[PBEsol0] Ga6AlAs5Sb2 (space group No. 119), neutral point defect As_{Sb}, 28-atom supercell: calculated largest spacing between adjacent energy levels near the Fermi level = 1.464 eV, calculated energy gap between occupied and unoccupied states = 1.464 eV
[HSE06] NaGeP(11-20) (space group No. 186), 9.0 Å slab: calculated smallest valence-to-conduction band gap at the same k-point = 0.879 eV